DFT results

pyrochlore Y2Ti2O7 (space group Fd-3m)
functional: r2SCAN
modulus of rigidity: 111 GPa
tensile modulus: 281 GPa

Ca3Zn2V3O12 (space group I41/acd)
functional: r2SCAN+U
modulus of rigidity: 56 GPa
tensile modulus: 146 GPa

Ba2OsO6 (space group Fm-3m)
functional: r2SCAN
modulus of rigidity: 26 GPa
tensile modulus: 69 GPa

CuB2P5 (space group I-42m)
functional: r2SCAN
modulus of rigidity: 105 GPa
tensile modulus: 249 GPa

Sr7Ru3O13 (space group P4/mmm)
functional: r2SCAN
modulus of rigidity: 76 GPa
tensile modulus: 193 GPa

Tl2O (space group R-3m)
functional: r2SCAN
modulus of rigidity: 10 GPa
tensile modulus: 26 GPa

Zr5Zn3 (space group Im-3m)
functional: r2SCAN
modulus of rigidity: 27.7 GPa
tensile modulus: 76.1 GPa

alpha-WB (space group I4_1/amd)
functional: r2SCAN
modulus of rigidity: 221 GPa
tensile modulus: 550 GPa
experimental value: WB (β, orthorhombic Bf CrB-type, Cmcm): Young's modulus 608 GPa

LaAu2Si2 (space group I4/mmm)
functional: r2SCAN
modulus of rigidity: 55 GPa
tensile modulus: 143 GPa

NaIO3 (space group Pnma)
functional: r2SCAN
modulus of rigidity: 21 GPa
tensile modulus: 52 GPa

TiMn3As4 (space group P6_3/mmc)
functional: r2SCAN
modulus of rigidity: 54 GPa
tensile modulus: 129 GPa

ordered Mg0.6Hg0.1Zn0.3 (space group P6_3mc)
functional: r2SCAN
modulus of rigidity: 26 GPa
tensile modulus: 66 GPa